Simulation summary

AM05 run on CaMn2As2 (P-3m1) finished: largest spin moment on one atom = 3.736 μB